DFT results

DFT-r2SCAN predicts that an O atom (bonded to 1 In and 2 Ga; 3.81 Å from the defect) at an O vacancy (charge +2; the missing O was bonded to 3 In and 1 Ga; nearest metals In at 2.0 Å, In at 2.1 Å, Ga at 2.3 Å, In at 2.5 Å and Ga at 3.3 Å) in non-crystalline In-Ga oxide of metal composition In:Ga = 1:1 (remark: not checked against measurements; a learned potential made the glass; without the cell's charged background, about 0.2 eV higher per unit of positive charge; with the core hole its sign may differ) has an initial-state ΔBE(O 1s) vs. the O mean in the defect-free film of 0.53 eV and an initial-state O 1s core-level binding energy shift relative to the same atom in the defect-free structure of 0.44 eV.

DFT-r2SCAN predicts that Na migration by the interstitial mechanism in Nb4N3 [I4/mmm] has a Q_Bader(Na), lowest-energy state of 0.65 e, a magnetic moment of Na in the lowest-energy state of 0 μ_B, a ground-state relaxation volume of 13.5 Å^3, a nearest sodium-niobium separation in the lowest-energy state of 2.26 Å and a nearest sodium-nitrogen separation in the lowest-energy state of 2.34 Å.

DFT-r2SCAN predicts that Zr at a Σ = 13 (510)[001] symmetric tilt GB in face-centred cubic Cu (substituting on the most compressed Cu site, one solute atom per 0.98 nm²) (remark: this method missed its lab check) has an impurity segregation energy with respect to the substitutional position in bulk Cu (negative = attractive) of 0.79 eV.

HSE06 on r2SCAN geometries gives an O atom (bonded to 3 In and 1 Zn at 1.99 to 2.49 Å) in amorphous mixed oxide of indium, gallium and zinc in the atomic proportions 10:1:1 (defect-free, quenched sample 7) (remark: such values missed their lab check; a learned potential made the glass) a ¹⁷O quadrupolar coupling constant C_Q of 3.97 MHz.

DFT-r2SCAN gives an In atom (bonded to 6 O; 3.39 Å from the defect) at an O vacancy (charge 0; the missing O was bonded to 1 In and 2 Ga; nearest metals In at 1.5 Å, Ga at 1.6 Å, Ga at 2.4 Å, Zn at 2.7 Å and In at 3.4 Å) in amorphous mixed oxide of indium, gallium and zinc in the atomic proportions 3:1:1 (remark: such values missed their lab check, which had only other elements; a learned potential made the glass) a nuclear quadrupole interaction constant C_Q(¹¹⁵In) of 160 MHz and an EFG tensor asymmetry of 0.41.

rev-vdW-DF2 predicts that Rh(acac)(CO)2* → Rh(CO)2* + acac* on Rh(211) with 7.3 CO nm⁻² preadsorbed (1.78 nm² cell, acac: acetylacetonate) (remark: this method missed its lab check on clean surfaces' barriers) has an E_a from the adsorbed reactant of 0.69 eV and a TS energy vs. gas-phase reactant of -1.67 eV.

DFT-PBEsol predicts that Ta_Cu at the (112)[1-10] symmetric tilt grain boundary in θ-CuAl2 (one solute atom per 0.83 nm²) (remark: not checked against measurements) has an E_seg at the most stable segregation site, relative to a substitutional site in bulk CuAl2 (negative if bound) of -1.36 eV.

DFT-r2SCAN gives W on Ga's site with added H near the interface of amorphous SiO2 on amorphous InGaZnO4 (model 2) (6.8 Å into the amorphous InGaZnO4 from interface 1) (remark: one site in one model; includes a wider rearrangement of the stack; an unsure charge correction; not checked against measurements) an E_b(H) referenced to H interstitial 5.0 Å inside a-InGaZnO4, bound > 0, E_F = E_V of a-InGaZnO4 of 0.11 eV, a binding energy of H relative to interstitial H at 5.0 Å into the amorphous InGaZnO4, positive for bound, E_F at the a-InGaZnO4 midgap of 0.11 eV and a binding energy of H relative to interstitial H at 5.0 Å into the amorphous InGaZnO4, positive for bound, E_F at the a-InGaZnO4 CBM of 0.11 eV.

PBE0-D3(BJ)/SMD//B3LYP-D4 gives the breaking of the Si–N bond by two molecules of aqueous HF in a Si(NH2)2(OH)-NH2 cluster representing silicon nitride (3 further explicit waters, etchant at 1 mol/L, its parts already together, a second alternative to the lowest path found, associative path) (remark: this method missed its lab check; ωB97M-V's Si-N barriers are far below those from measured etch rates) an overall free-energy barrier ΔG‡ (25 °C, largest climb from the reactants or any earlier minimum) of 46.5 kJ/mol.

optB88-vdW//rev-vdW-DF2 predicts that the SiH3CH3* → CH3* + SiH3* step on Si-terminated C54 TiSi2(111) at an Ti pre-coverage of 17.6 nm⁻² (1.36 nm² cell) (remark: the same calculation in rev-vdW-DF2 missed its lab check on clean surfaces' barriers; the program warned about an electronic state; an adsorbed state may be short-lived; it may split as it lands; the barrier may be far too high, as the path may not begin at the reactant's lowest pose; the path may rise further; only an estimate, as no saddle converged; further bonds break past the saddle) has an E_a from the adsorbed reactant of 1.59 eV.

r2SCAN-D4/SMD//B3LYP-D4 gives scission of the In-O linkage in In(OH)2(H2O)-OSn(OH)3, a cluster model for an oxide containing In, Ga, Zn or Sn such as IGZO or ITO, by the OH⁻ anion in water (3 further explicit waters, etchant at 1 mol/L, hydrolysis) (remark: this method missed its lab check; includes the metal's uptake of water; the metal may hold too few waters; forms with a further bridge, which can be much lower, were left out) a transition-state Gibbs energy measured from the separated reactants, for breaking of the In-O bond and transfer of H, 25 °C of -102.6 kJ/mol and a Gibbs free energy of the product complex relative to the separated reactants at 25 °C of -111.7 kJ/mol.

rev-vdW-DF2 predicts that the band of the Zr-O stretch of O bonded to Mo and Zr (one mode per cell) at the reacting site after the step O-H* + MoO2Cl2 → O-MoO2Cl* + HCl on hydroxylated monoclinic ZrO2(001), with 7.5 bridging OH per nm² (1.1 nm² cell) (remark: such values missed their lab check in r2SCAN+rVV10; the product may have lower forms; less sure, as it couples to atoms that were held) has a wave number (harmonic) of 398 cm-1.